Calculations on 3C-SiC (F-43m) with As on 1.56% of the C sites (7.6×10²⁰ cm⁻³) (periodic array of neutral dopants, at the undoped r2SCAN lattice, no spin-orbit coupling) with LAK on r²SCAN geometries (remark: not checked against measurements) yield an electron–dopant coupling strength (RMS matrix element × cell volume, Δk = 1.44 Å⁻¹, 0.00 eV from the CB edge) of 120 eV Å³.
With r2SCAN, we obtain for tin-doped SiGe (F-43m) with a dopant concentration of 3.7×10²⁰ atoms/cm³ (1.56% of the germanium replaced) (periodically doped ordered alloy, neutral impurities, r2SCAN cell parameters from before doping, excluding SOC) (remark: not checked against measurements) an electron–dopant coupling strength (RMS matrix element × cell volume, Δk = 0.57 Å⁻¹, 0.04 eV from the CB edge) of 12 eV Å³.
With TASK on r²SCAN geometries, we obtain for heavily doped InGaZnO$_4$ (R3m) in which 1.4×10²¹ antimony atoms per cm³ replace 11.1% of the zinc atoms (periodically doped crystal, Ga and Zn segregated by layer, neutral dopants, cell held at the pristine r2SCAN size and shape, no spin-orbit interaction) (remark: not checked against measurements) an electron–dopant coupling strength (RMS matrix element × cell volume, Δk = 0.73 Å⁻¹, 1.51 eV from the CB edge) of 150 eV Å³.
Calculations on I-doped β-Ga$_2$O$_3$ (C2/m, 2.78% of O sites substituted, 1.6×10²¹ cm⁻³) (periodic array of neutral dopants, site beside 3 Ga (1 of them tetrahedral), at the undoped r2SCAN lattice, no spin-orbit coupling) with TASK on r²SCAN geometries (remark: not checked against measurements; forms that distort the whole host were lower) yield an electron–dopant coupling strength (RMS matrix element × cell volume, Δk = 0.67 Å⁻¹, 1.21 eV from the CB edge) of 94 eV Å³.
With TASK on r²SCAN geometries, we obtain for In2O3 (Ia-3) with Ta on 3.12% of the In sites (9.5×10²⁰ cm⁻³) (periodic array of neutral dopants, site beside 6 O, at the undoped r2SCAN lattice, site symmetry 2, no spin-orbit coupling) (remark: not checked against measurements; another form is close in energy, and other methods may prefer it) an electron–dopant coupling strength (RMS matrix element × cell volume, Δk = 0.62 Å⁻¹, 1.21 eV from the CB edge) of 28 eV Å³.
With TASK on r²SCAN geometries, we obtain for heavily doped InGaZnO$_4$ (R3m) in which 1.4×10²¹ tantalum atoms per cm³ replace 11.1% of the gallium atoms (periodically doped crystal, Ga and Zn segregated by layer, neutral dopants, cell held at the pristine r2SCAN size and shape, no spin-orbit interaction) (remark: not checked against measurements) an electron–dopant coupling strength (RMS matrix element × cell volume, Δk = 0.73 Å⁻¹, 1.51 eV from the CB edge) of 63 eV Å³.
Calculations on SnO2 (P42/mnm) with Zr on 6.25% of the Sn sites (1.7×10²¹ cm⁻³) (periodic array of neutral dopants, at the undoped r2SCAN lattice, no spin-orbit coupling) with HSE06 on r²SCAN geometries (remark: not checked against measurements) yield an electron–dopant coupling strength (RMS matrix element × cell volume, Δk = 0.82 Å⁻¹, 1.90 eV from the CB edge) of 50 eV Å³.
With HSE06 on r²SCAN geometries, we obtain for heavily sulfur-doped ZnO (P63mc, 6.25% of the oxygen replaced, 2.6×10²¹ dopant atoms/cm³) (without spin-orbit coupling, periodic arrangement of neutral dopant atoms, undoped bulk r2SCAN cell dimensions) (remark: not checked against measurements) an electron–dopant coupling strength (RMS matrix element × cell volume, Δk = 0.60 Å⁻¹, 1.05 eV from the CB edge) of 42 eV Å³.